Task: estimate the r2SCAN result for CaAuZn$_{3}$ (space group Cmcm).
Answer: density of states within about 0.2 eV of the Fermi level 0.410 states/eV per atom

Task: estimate the LDA result for a neutral P vacancy (next to 3 Ca and 4 Mg) in CaMg$_{5}$P$_{4}$ (space group P-3m1) (40-atom supercell).
Answer: computed gap between filled and empty levels 0.000 eV

Q: What does HSE06 give for the (110) surface of Ta8Nb (space group I4/mmm) (20.9 Å film) (remark: doubtful: it includes the strain energy of another functional's geometry)?
A: The surface energy is 2.63 J/m2.

Task: estimate the PBEsol result for Cd substituting for Ir in Cr3Ir (space group Pm-3n) (1 in 8).
Answer: substitution energy 2.57 eV

Task: estimate the r2SCAN result for a neutral He interstitial in La6AsP2Se3 (space group C2/m) (36-atom cell, from the pure elements).
Answer: formation energy 1.22 eV

Q: What does SG4 give for La2Sc2BiSb (space group I4mm)?
A: The volume is 28.3 Å³/atom.

Task: estimate the BEEF-vdW result for the (100) face of CoPdSi (space group P4/nmm) (10.5 Å slab).
Answer: density of states within about 0.2 eV of the Fermi level 0.794 states/eV per atom, spin polarisation near the Fermi level -33.56 % and largest spin moment on one atom 0.991 μB

Q: What does r2SCAN give for RbMgSb (space group P4/nmm)?
A: The computed widest gap near the Fermi level is 1.508 eV and the computed gap between filled and empty levels is 1.508 eV.

Task: estimate the MACE-MPA-0 (machine-learned potential) result for Rh$_{4}$Pd$_{3}$PtO$_{8}$ (space group R-3m).
Answer: volume 12.6 Å³/atom

Task: estimate the HSE06 result for SnSi$_{7}$Ge$_{8}$ (space group P3m1).
Answer: formation energy 0.05 eV/atom

Q: What does HSE06 give for the (11-20) surface of ZrAuGa (space group P-6m2) (8.7 Å film)?
A: The work function is 4.37 eV.

Q: What does HISS give for the (010) face of V$_{2}$CuGa (space group P2$_{1}$/m) (6.2 Å slab)?
A: The work function is 3.87 eV.

Task: estimate the r2SCAN result for a neutral O vacancy (6-fold site) in Na$_{2}$ScCrO$_{4}$ (space group P2/m) (32-atom supercell).
Answer: net spin moment of the cell 12 μB and largest spin moment on one atom 2.917 μB

Task: estimate the r2SCAN result for In$_{4}$BiSb$_{3}$S$_{8}$ (space group R-3m).
Answer: volume 25.1 Å³/atom

Q: What does r2SCAN give for the (001) surface of Rh2WO6 (space group P42/mnm) (9.0 Å film)?
A: The electron affinity is 4.25 eV.

Task: estimate the r2SCAN+SOC result for the (101) face of Mg$_{2}$Pt (space group I4/mcm) (6.3 Å slab) (remark: doubtful).
Answer: density of states within about 0.2 eV of the Fermi level 0.391 states/eV per atom

Task: estimate the evGW0@r2SCAN result for a substitutional As impurity at the Sb site in InAlPSb (space group P222$_{1}$) (12.5% As doping) (remark: doubtful: differences from other cells or methods may come from unequal k-meshes, smearings or other settings).
Answer: computed widest gap near the Fermi level 0.851 eV and computed gap between filled and empty levels 0.851 eV

Task: estimate the LDA result for Ti$_{2}$NbIn (space group Fm-3m).
Answer: density of states within about 0.2 eV of the Fermi level 0.914 states/eV per atom and mean Fermi velocity 3.436 10⁵ m/s

Q: What does PBEsol give for a substitutional Sc impurity at the Ni site in Ni$_{2}$B (space group I4/mcm) (1 out of 16)?
A: The density of states within about 0.4 eV of the Fermi level is 0.564 states/eV per atom.

Task: estimate the PBEsol result for the (11-20) face of BaMg$_{2}$Ag$_{4}$Zn (space group R-3m) (6.9 Å slab).
Answer: surface energy 0.75 J/m2

Task: estimate the r2SCAN+SOC result for Ti3Rh (space group Cmcm).
Answer: density of states within about 0.2 eV of the Fermi level 0.839 states/eV per atom

Task: estimate the r2SCAN+D3(BJ)-ATM result for InGaS2 (space group P21/m).
Answer: volume 27.2 Å³/atom

Q: What does r2SCAN+D3(BJ) give for the (001) face of SrZrO$_{3}$ (space group C2/c) (11.1 Å slab)?
A: The electron affinity is 1.47 eV.

Q: What does PBEsol give for a substitutional Cr impurity at the Ti site in Ti$_{2}$AlC MAX phase (1 out of 16)?
A: The density of states within about 0.4 eV of the Fermi level is 0.421 states/eV per atom.